| formula | symmetry | case | theory | remark | classical capture barrier from the configuration-coordinate curves (electron capture at charge 0) [eV] | Marcus capture barrier (electron capture at charge 0) [eV] |
|---|---|---|---|---|---|---|
| HfO2 | Pca21 | F on O's site, on the O site with 3 Hf neighbours at a mean 2.10 Å, net spin 1 μB at charge 0 and 0 μB at charge -1, in a metastable form at charge 0 | HISS | one charge is never the lowest (negative U); such barriers missed their lab check, and real ones can be far lower | 0.03 | 0.04 |